Calculated properties

1. NaNi4O8 [C2/m]: r2SCAN meta-GGA formation enthalpy -1.08 eV per atom
2. Ga2Sn3Sr [Pmn21]: r2SCAN meta-GGA formation enthalpy -0.36 eV per atom
3. CoO3Ru [P-1]: r²SCAN+U formation enthalpy -1.22 eV per atom
4. N4Sr2TiZn2 [P21/m]: r2SCAN meta-GGA formation enthalpy -0.92 eV per atom
5. CuF8Ni [C2]: r2SCAN meta-GGA formation enthalpy -1.37 eV per atom
6. SiSe3 [Cmce]: r²SCAN+rVV10 formation enthalpy -0.36 eV per atom
7. Li4Pm2TlIn [P4/mmm]: r²SCAN+rVV10 formation enthalpy -0.37 eV per atom
8. RuSbTe4 [Pm]: r²SCAN+rVV10 formation enthalpy -0.18 eV per atom
9. MoN5W2 [Cm]: r2SCAN meta-GGA formation enthalpy -0.44 eV per atom
10. B2OsZr [Pnma]: r2SCAN meta-GGA formation enthalpy -0.74 eV per atom
11. marcasite iron ditelluride [Pnnm]: r²SCAN+rVV10 formation enthalpy -0.10 eV per atom; vs measured: formation enthalpy = -17.3 kcal/mol (ε, 298 K)
12. Au2MoS4 [P21/m]: r²SCAN+rVV10 formation enthalpy -0.42 eV per atom